Simulation summary

PBEsol+SOC run on Ba2Co3Rh3Pb4 (P6/mmm), 1 + 1 superlattice finished: largest single-atom μ_orb (magnitude) = 0.059 μB